Lu2VNiO6 in R-3 by r2SCAN meta-GGA → net magnetic moment 0.3 μB/atom
CrHf2N in No. 194 by r2SCAN meta-GGA (remark: not the ground state) → net magnetic moment 0.6 μB/atom
MnSe in No. 194, spins up-down-up-down by DFT-LDA → net magnetic moment 0.0 μB/atom
Al4CoPt2 in No. 123 by HSE06 hybrid DFT → net magnetic moment 0.2 μB/atom
FeOPdTe in No. 59, spins 90° spiral by DFT (PBEsol) → net magnetic moment 0.0 μB/atom
Fe8Sn in No. 139 by r2SCAN meta-GGA → net magnetic moment 2.3 μB/atom
Ba2GdSbO6 in Fm-3m by r2SCAN meta-GGA → net magnetic moment 0.7 μB/atom
K2H4FeS2O10 in P-1 by r2SCAN meta-GGA → net magnetic moment 0.2 μB/atom
B2 MnPd in No. 221 by OFR2 (remark: not the ground state) → net magnetic moment 2.2 μB/atom
Cr2FeO6Sn in No. 146 by r2SCAN meta-GGA → net magnetic moment 0.2 μB/atom
FeRhPd2 in P4/mmm, spins up-up-down by DFT (PBEsol) → net magnetic moment 0.3 μB/atom
MnAl6Sn2 in P-62m by r2SCAN meta-GGA → net magnetic moment 0.1 μB/atom
Gd3O3Sb in No. 12, at 10 GPa by HISS (remark: not the ground state) → net magnetic moment 3.0 μB/atom
HoCo3Cu2 in P6/mmm by HSE06 hybrid DFT → net magnetic moment 1.4 μB/atom
FeGaSi in No. 12 by BEEF-vdW → net magnetic moment 0.1 μB/atom
Au2Cr in No. 62 by HSE06 hybrid DFT → net magnetic moment 0.0 μB/atom
Pd3Co7 in C2/m by HSE03 → net magnetic moment 1.5 μB/atom
CoHfSi2Ti in No. 119 by DFT-LDA → net magnetic moment 0.1 μB/atom
Fe4NbRh in No. 216, spins tetrahedral by DFT-LDA → net magnetic moment 0.0 μB/atom
BaMn2NP in Cmcm by DFT (PBEsol) (remark: not the ground state) → net magnetic moment 0.5 μB/atom
Ag2BaCu2EuGe4 in No. 21, +1% uniaxial strain along [001] by DFT (PBEsol) → net magnetic moment 0.7 μB/atom
FeAlSn in I4mm, +1.5% biaxial strain in the (001) plane by vdW-DF-cx → net magnetic moment 0.3 μB/atom
Pt2MoS6 in C2/m by rVV10 → net magnetic moment 0.2 μB/atom
Cu8V in No. 139 by HSE06 hybrid DFT (remark: not the ground state) → net magnetic moment 0.3 μB/atom